Cu4AuZr [F-43m], neutral Cu-on-Au antisite (Cu_Au), 24-atom supercell, referenced to the pure elements | DFT-PBEsol | defect formation enthalpy ΔH_f 0.96 eV
Cu12Ca [C2/m], neutral Cu vacancy (V_Cu) (site 2 of 3), 26-atom cell, Ca-rich growth conditions | SOGGA (remark: doubtful: it includes the strain energy of another functional's geometry) | defect formation enthalpy ΔH_f 1.12 eV